We ran r²SCAN+rVV10//rev-vdW-DF2 on N2H4 adsorbed on Mo(321) precovered with 3.0 (CH3)3CN per nm² (1.67 nm² cell) (remark: the same calculation in rev-vdW-DF2 missed its lab check on clean surfaces; the layer has a lower arrangement that the search missed; the search may have missed a lower arrangement of the layer) and found that its adsorption energy (negative values indicate binding) is -1.79 eV. We ran RPBE//rev-vdW-DF2 on NH3 adsorbed on Ru(0001) precovered with 3.9 C2H5 per nm² (1.02 nm² cell) (remark: the same calculation in rev-vdW-DF2 missed its lab check on clean surfaces) and found that its adsorption energy (negative values indicate binding) is -0.05 eV and its adsorption energy penalty vs. the clean surface (positive = weaker binding) is 0.59 eV. We ran RPBE//rev-vdW-DF2 on O2 adsorbed on Ir(111) precovered with 2.5 Me-amd per nm² (1.61 nm² cell, Me-amd: N,N'-dimethylacetamidinate) (remark: the same calculation in rev-vdW-DF2 missed its lab check on clean surfaces; an adsorbed state may be short-lived) and found that its adsorption energy (negative values indicate binding) is -1.18 eV. We ran r²SCAN+rVV10//rev-vdW-DF2 on HCHO adsorbed on the Rh(111) surface precovered with 6.0 × 10^14 Cl atoms/cm² (lateral cell area: 1.01 nm²) (remark: the same calculation in rev-vdW-DF2 missed its lab check on clean surfaces; the slab's lower magnetic state isn't used) and found that its adsorption energy (negative values indicate binding) is -0.83 eV and its adsorption energy penalty vs. the clean surface (positive = weaker binding) is 0.56 eV.